Calculated properties

According to PBE0-D3(BJ)/SMD//B3LYP-D4, Si–O bond cleavage in Si(OSiH3)(OH)2-OSiH3 (a cluster model of SiO2) by aqueous F⁻ in the presence of NH4⁺ (associative route in 1 M pre-associated etchant with 3 extra explicit solvent waters, an alternative to the lowest-lying route located) (remark: this method missed its lab check) has a largest free energy barrier at 25 °C measured from the reactants or any preceding minimum of 71.2 kJ/mol. At the r2SCAN-D4/SMD//B3LYP-D4 level, the aqueous cleavage of the Si-N bond of Si(OH)3-NH2 (a cluster model of silicon nitride) by water (helped by acetic acid) (plus 3 explicit H2O, etchant conc. 1 M, proceeding associatively on a path other than the lowest found) (remark: this method missed its lab check; ωB97M-V's Si-N barriers are far below those from measured etch rates) shows a largest free energy barrier at 25 °C measured from the reactants or any preceding minimum of 16.6 kJ/mol. At the PBE0-D3(BJ)/SMD//B3LYP-D4 level, the aqueous SiF3-CH2SiH3 + H2O reaction (Si–C cleavage, cluster model of SiC or SiCO) (alt. to lowest path found, associative mechanism, pure H₂O, 3 additional explicit H₂O) (remark: this method missed its lab check) shows a largest free energy barrier at 25 °C measured from the reactants or any preceding minimum of 146.7 kJ/mol. At the r2SCAN-D4/SMD//B3LYP-D4 level, neutral Si–Ge bond hydrolysis in SiH(OH)2–GeH3 (SiGe cluster model) in water (in neat water with 3 additional explicit waters, associative route) (remark: this method missed its lab check; a lower path may exist; ωB97M-V's barriers for Ge and SiGe are far above those from measured etch rates) shows a largest free energy barrier at 25 °C measured from the reactants or any preceding minimum of 70.2 kJ/mol and a lg(k/s⁻¹) per bond from Eyring theory in pure H2O at 25 °C of 0.5. At the LC-ωPBE-D3(BJ)/SMD//B3LYP-D4 level, the acidic hydrolysis of the Si-Si bond of Si(SiH3)(OH)2-SiH3 (Si cluster model) by H3O⁺(aq) (plus 3 explicit H2O, etchant conc. 1 M, proceeding associatively on a path other than the lowest found) (remark: this method missed its lab check; probably too high, as the hydronium must stay beside the bond) shows a largest free energy barrier at 25 °C measured from the reactants or any preceding minimum of 163.9 kJ/mol. At the r2SCAN-D4/SMD//B3LYP-D4 level, the aqueous cleavage of the Si-H bond of Si(OH)-H on an edge of a ten-atom cage cut from silicon and capped with H, as on a (100) face (a cluster model of silicon) by water (3 further explicit waters, in pure water, associative path) (remark: this method missed its lab check) shows a largest free energy barrier at 25 °C measured from the reactants or any preceding minimum of 84.6 kJ/mol and a lg(k/s⁻¹) per bond from Eyring theory in pure H2O at 25 °C of -2.0. According to ωB97M-V/SMD//B3LYP-D4, Si-Si bond cleavage in SiH2F-SiH3 (a cluster model of silicon) by F⁻ in aqueous solution (plus 3 explicit H2O, etchant conc. 1 M, proceeding associatively on a path other than the lowest found) (remark: this method missed its lab check; rough, as a constrained structure stands in for a saddle) has a largest free energy barrier at 25 °C measured from the reactants or any preceding minimum of 64.0 kJ/mol. At the PBE0-D3(BJ)/SMD//B3LYP-D4 level, the aqueous oxidation of the Si-H bond of SiH(GeH3)2-H (a cluster model of SiGe) by peracetic acid (3 further explicit waters, etchant at 1 mol/L, one-step oxidation) (remark: this method missed its lab check; B3LYP-D4 and ωB97M-V disagree, so the saddle may be misplaced) shows a largest free energy barrier at 25 °C measured from the reactants or any preceding minimum of 112.5 kJ/mol and a common logarithm of the transition-state theory (TST) rate per bond per second in 1 molar etchant at 25 °C of -6.9. According to ωB97M-V/C-PCM//B3LYP-D4, Ge–H bond scission by OH⁻(aq) in the GeH(GeH3)2-H cluster model of germanium (microsolvated by 2 extra waters, 1 mol/L etchant, associative route) (remark: this method missed its lab check; rough, as its top isn't a saddle; ωB97M-V's barriers for Ge and SiGe are far above those from measured etch rates) has a largest free energy barrier at 25 °C measured from the reactants or any preceding minimum of 111.9 kJ/mol and a common logarithm of the transition-state theory (TST) rate per bond per second in 1 molar etchant at 25 °C of -6.8. At the LC-ωPBE-D3(BJ)/SMD//B3LYP-D4 level, In–O bond cleavage in InF2(H2O)-OIn(OH)2(H2O) (a cluster model of In2O3) by HCl in aqueous solution (extra explicit H2O: 3, etchant: 1 mol/L, preassociated, pathway: metal binds incoming ligand first) (remark: this method missed its lab check; the metal has fewer neighbors than in many solids, so may react far more easily than its film; the metal may hold too few waters; ωB97M-V's barriers on metals are below measured ones; forms with a further bridge, which can be much lower, were left out) shows a largest free energy barrier at 25 °C measured from the reactants or any preceding minimum of 49.8 kJ/mol and a base-10 logarithm of the per-bond Eyring rate in s⁻¹ at 25 °C and a pre-associated etchant concentration of 1 mol L⁻¹ of 4.1. According to ωB97M-V/C-PCM//B3LYP-D4, the aqueous cleavage of the Si-O bond of Si(NHSiH3)(OSiH3)(OH)-OSiH3 (a cluster model of silicon oxynitride) by HF (3 further explicit waters, etchant at 1 mol/L, associative path) (remark: this method missed its lab check) has a largest free energy barrier at 25 °C measured from the reactants or any preceding minimum of 65.3 kJ/mol and a common logarithm of the transition-state theory (TST) rate per bond per second in 1 molar etchant at 25 °C of 1.4. At the DLPNO-CCSD(T)/CBS//B3LYP-D4 plus ωB97M-V/SMD solvation level, the aqueous cleavage of the Si-O bond of Si(OH)2F-OSi(OH)3 (a cluster model of SiO2) by OH⁻ (1 further explicit water, etchant at 1 mol/L, an alternative to the lowest path found, associative path) (remark: this method missed its lab check; with so few waters the separated reactants lie too high, so the etchant seems too reactive) shows a largest free energy barrier at 25 °C measured from the reactants or any preceding minimum of 55.8 kJ/mol. According to ωB97M-V/SMD//B3LYP-D4, the aqueous cleavage of the Ga-O bond of Ga(OH)2(H2O)-OSn(OH)3 (a cluster model of an oxide of In, Ga, Zn or Sn, such as IGZO or ITO) by oxalic acid (3 additional explicit water molecules, 1 M etchant, pathway in which the metal first binds the incoming group) (remark: this method missed its lab check; the metal has fewer neighbors than in many solids, so may react far more easily than its film; the metal may hold too few waters; ωB97M-V's barriers on metals are below measured ones; forms with a further bridge, which can be much lower, were left out) has a largest free energy barrier at 25 °C measured from the reactants or any preceding minimum of 61.2 kJ/mol and a common logarithm of the transition-state theory (TST) rate per bond per second in 1 molar etchant at 25 °C of 2.1. At the ωB97M-V/SMD//B3LYP-D4 level, the aqueous cleavage of the B-N bond of B(OH)2-NHB(NH2)2 (a cluster model of boron nitride) by H3PO4 (3 further explicit waters, etchant at 1 mol/L, associative path) (remark: this method missed its lab check) shows a largest free energy barrier at 25 °C measured from the reactants or any preceding minimum of 37.0 kJ/mol, a common logarithm of the transition-state theory (TST) rate per bond per second in 1 molar etchant at 25 °C of 6.3 and a base-10 logarithm of the second-order rate constant per bond in L/(mol·s) from the Eyring equation at 25 °C and infinite dilution of 6.3. According to PBE0-D3(BJ)/SMD//B3LYP-D4, the aqueous cleavage of the Si-O bond of Si(OSiH3)2Cl-OSiH3 (a cluster model of SiO2) by H3PO4 (3 further explicit waters, etchant at 1 mol/L, associative path) (remark: this method missed its lab check) has a largest free energy barrier at 25 °C measured from the reactants or any preceding minimum of 71.5 kJ/mol and a common logarithm of the transition-state theory (TST) rate per bond per second in 1 molar etchant at 25 °C of 0.3. According to PBE0-D3(BJ)/SMD//B3LYP-D4, the reaction of H3O⁺(aq) with the SiCN model cluster Si(OH)3-N(CH3)2 that hydrolyzes the Si–N bond (plus 3 explicit H2O, etchant conc. 1 M, proceeding associatively on a path other than the lowest found) (remark: this method missed its lab check; ωB97M-V's Si-N barriers are far below those from measured etch rates) has a largest free energy barrier at 25 °C measured from the reactants or any preceding minimum of 37.9 kJ/mol. At the ωB97M-V/C-PCM//B3LYP-D4 level, the aqueous cleavage of the Si-N bond of SiF3-N(SiH3)2 (a cluster model of silicon nitride) by OH⁻ with N(CH3)4⁺ (3 further explicit waters, etchant at 1 mol/L, its parts already together, an alternative to the lowest path found, associative path) (remark: this method missed its lab check; rough, as a constrained structure stands in for a saddle; ωB97M-V's Si-N barriers are far below those from measured etch rates) shows a largest free energy barrier at 25 °C measured from the reactants or any preceding minimum of 90.5 kJ/mol. According to ωB97M-V/C-PCM//B3LYP-D4, the aqueous cleavage of the Si-O bond of SiH2(OH)-OSiH3 (a cluster model of hydrogen silsesquioxane) by water (3 further explicit waters, in pure water, associative path) (remark: this method missed its lab check) has a largest free energy barrier at 25 °C measured from the reactants or any preceding minimum of 91.3 kJ/mol and a lg(k/s⁻¹) per bond from Eyring theory in pure H2O at 25 °C of -3.2. At the ωB97M-V/C-PCM//B3LYP-D4 level, the aqueous cleavage of the Si-H bond of SiH(GeH3)F-H (a cluster model of SiGe) by HF (3 further explicit waters, etchant at 1 mol/L, associative path) (remark: this method missed its lab check) shows a largest free energy barrier at 25 °C measured from the reactants or any preceding minimum of 71.5 kJ/mol and a common logarithm of the transition-state theory (TST) rate per bond per second in 1 molar etchant at 25 °C of 0.3. According to LC-ωPBE-D3(BJ)/SMD//B3LYP-D4, the aqueous Ga–O cleavage reaction between NH2OH (reacting at its O site) and Ga(OH)2(H2O)-OGa(OH)2(H2O) (a molecular model of Ga2O3) (microsolvated by 3 additional H2O, etchant at 1 M, associative route (new group binds the metal first), not the lowest identified) (remark: this method missed its lab check; the metal has fewer neighbors than in many solids, so may react far more easily than its film; the metal may hold too few waters; ωB97M-V's barriers on metals are below measured ones; forms with a further bridge, which can be much lower, were left out) has a largest free energy barrier at 25 °C measured from the reactants or any preceding minimum of 43.9 kJ/mol. At the LC-ωPBE-D3(BJ)/SMD//B3LYP-D4 level, the reaction of the HF2⁻ anion with Si(OH)3–OSiH3 (model compound for SiO2) that cleaves the Si–O linkage in water (1 further explicit water, etchant at 1 mol/L, associative path) (remark: this method missed its lab check; with so few waters the separated reactants lie too high, so the etchant seems too reactive) shows a largest free energy barrier at 25 °C measured from the reactants or any preceding minimum of 46.6 kJ/mol and a common logarithm of the transition-state theory (TST) rate per bond per second in 1 molar etchant at 25 °C of 4.6. According to LC-ωPBE-D3(BJ)/SMD//B3LYP-D4, the aqueous cleavage of the Sn-O bond of Sn(OH)3-OZn(OH)(H2O)2 (a cluster model of an oxide of In, Ga, Zn or Sn, such as IGZO or ITO) by H2O2 (keeping its O-O bond) (microsolvated by 3 additional H2O, etchant at 1 M, associative route (new group binds the metal first), not the lowest identified) (remark: this method missed its lab check; the metal has fewer neighbors than in many solids, so may react far more easily than its film; the metal may hold too few waters; ωB97M-V's barriers on metals are below measured ones; forms with a further bridge, which can be much lower, were left out) has a largest free energy barrier at 25 °C measured from the reactants or any preceding minimum of 45.6 kJ/mol. At the ωB97M-V/C-PCM//B3LYP-D4 level, Si–O bond cleavage in SiF3-OSi(OH)3 (a cluster model of SiO2) by H2SO4 in aqueous solution (associative mechanism, 3 additional explicit waters, preformed etchant complex at 1 mol/L) (remark: this method missed its lab check) shows a largest free energy barrier at 25 °C measured from the reactants or any preceding minimum of 62.3 kJ/mol and a base-10 logarithm of the per-bond Eyring rate in s⁻¹ at 25 °C and a pre-associated etchant concentration of 1 mol L⁻¹ of 1.9. At the LC-ωPBE-D3(BJ)/SMD//B3LYP-D4 level, Si–N bond cleavage in Si(NH2)3-NHSiH3 (silicon nitride cluster model) via acid hydrolysis with aqueous H3O⁺ (associative pathway, second alternative to the lowest one located, 3 additional explicit waters, etchant concentration 1 mol/L) (remark: this method missed its lab check; ωB97M-V's Si-N barriers are far below those from measured etch rates) shows a largest free energy barrier at 25 °C measured from the reactants or any preceding minimum of 69.1 kJ/mol. According to ωB97M-V/C-PCM//B3LYP-D4, the aqueous oxidation of the Si-Si bond of Si(OH)F2-SiH3 (a cluster model of silicon) by H2O2 (3 further explicit waters, etchant at 1 mol/L, multistep oxidation) (remark: this method missed its lab check) has a largest free energy barrier at 25 °C measured from the reactants or any preceding minimum of 83.2 kJ/mol and a common logarithm of the transition-state theory (TST) rate per bond per second in 1 molar etchant at 25 °C of -1.8. According to DLPNO-CCSD(T)/CBS//B3LYP-D4 plus ωB97M-V/SMD solvation, the aqueous cleavage of the Si-N bond of SiCl(OH)2-NHSiH3 (a cluster model of nitride with leftover Cl) by F⁻ (3 further explicit waters, etchant at 1 mol/L, associative path) (remark: this method missed its lab check; a lower path may exist; ωB97M-V's Si-N barriers are far below those from measured etch rates) has a largest free energy barrier at 25 °C measured from the reactants or any preceding minimum of 88.4 kJ/mol and a common logarithm of the transition-state theory (TST) rate per bond per second in 1 molar etchant at 25 °C of -2.7. At the ωB97M-V/SMD//B3LYP-D4 level, the reaction of the OH⁻ anion with Si(OH)F2–OSiH3 (model compound for SiO2) that cleaves the Si–O linkage in water (plus 3 explicit H2O, etchant conc. 1 M, proceeding associatively on a path other than the lowest found) (remark: this method missed its lab check) shows a largest free energy barrier at 25 °C measured from the reactants or any preceding minimum of 62.2 kJ/mol. At the r2SCAN-D4/SMD//B3LYP-D4 level, the OH⁻-induced splitting of the Si–N bond of the water-solvated silicon nitride cluster Si(NH2)2F-NHSiH3 (plus 4 explicit H2O, etchant conc. 1 M, proceeding associatively on a path other than the lowest found) (remark: this method missed its lab check; ωB97M-V's Si-N barriers are far below those from measured etch rates) shows a largest free energy barrier at 25 °C measured from the reactants or any preceding minimum of 49.2 kJ/mol. According to LC-ωPBE-D3(BJ)/SMD//B3LYP-D4, the aqueous cleavage of the Si-F bond of SiH3-F by OH⁻ (3 further explicit waters, etchant at 1 mol/L, associative path) (remark: this method missed its lab check; rough, as its top isn't a saddle) has a largest free energy barrier at 25 °C measured from the reactants or any preceding minimum of 33.1 kJ/mol and a common logarithm of the transition-state theory (TST) rate per bond per second in 1 molar etchant at 25 °C of 7.0. According to r2SCAN-D4/SMD//B3LYP-D4, the cleavage by aqueous HF2⁻ of the P–O bond in the PSG cluster model PO(OH)2-OPO(OH)2 (plus 3 explicit H2O, etchant conc. 1 M, proceeding associatively on a path other than the lowest found) (remark: this method missed its lab check) has a largest free energy barrier at 25 °C measured from the reactants or any preceding minimum of 97.5 kJ/mol. At the ωB97M-V/C-PCM//B3LYP-D4 level, the aqueous cleavage of the Si-O bond of Si(CH2SiH3)(OH)2-OSiH3 (a cluster model of a low-k film or a silane's monolayer) by acid hydrolysis with H3O⁺ (microsolvated by 3 extra waters, 1 mol/L etchant, associative route) (remark: this method missed its lab check; probably too high, as the hydronium must stay beside the bond) shows a largest free energy barrier at 25 °C measured from the reactants or any preceding minimum of 99.6 kJ/mol and a common logarithm of the transition-state theory (TST) rate per bond per second in 1 molar etchant at 25 °C of -4.7. According to r2SCAN-D4/SMD//B3LYP-D4, the wet-etch step in which aqueous F⁻ breaks the SiH2-Si bond on a Si(100)-like edge of the H-capped Si10 cage (with 3 extra explicit water molecules and 1 M etchant, via a direct route with no adduct, other than the lowest route identified) (remark: this method missed its lab check; rough, as a constrained structure stands in for a saddle) has a largest free energy barrier at 25 °C measured from the reactants or any preceding minimum of 92.4 kJ/mol.